one-shot HSE06 on r2SCAN+rVV10 orbitals and geometries predicts that a free-standing (111) film of 5 cation layers cut from non-polar orthorhombic (Pbcn) HfO2 (indexed on a 4.9 × 5.7 × 5.2 Å cell, with 2 × (O replaced by NH) on each face per 48 Å² cell) (remark: this method missed its lab check; it may have no barrier to the lower form; sensitive to the arrangement of H; only metastable; the k-mesh can miss a band edge) has an ionization energy (IE) from the bulk VBM to the higher of the two faces' vacuum levels of 7.83 eV and an E_vac − E_VBM(bulk) on the side with the lower vacuum level of 7.49 eV.
HSE06 on r2SCAN+rVV10 geometries gives a freestanding (-111)-oriented monoclinic ZrO₂ (P21/c) thin film with a thickness of 3 cation layers (uncovered surfaces) (remark: not checked against measurements; the k-mesh can miss a band edge) an average ionization potential of the two surfaces of 7.54 eV, an average electron affinity (EA) of the top and bottom surfaces of 2.35 eV and a computed band gap (counting any surface states) of 5.19 eV.
r2SCAN+rVV10 gives a polar o-phase (Pca21) Hf₀.₅Zr₀.₅O₂ (001) film with 6 layers of metal ions and vacuum on both sides (slab with 1 HF taken up per side in a 26 Å² cell, c as the polar axis, Hf planes alternating with Zr planes, positive/negative faces defined as cut) (remark: not checked against measurements; the film left that phase as it relaxed, and what it became depends on the search; sensitive to the arrangement of H; the k-mesh can miss a band edge) an ionization energy (IE) of the surface toward which the polarization points of 8.19 eV, an ionization energy of the negative polar surface of 8.19 eV, an electron affinity E_vac − EC on the side with positive bound polarization charge of 3.85 eV, an electron affinity of the negative polar surface of 3.85 eV and a computed band gap (counting any surface states) of 4.34 eV.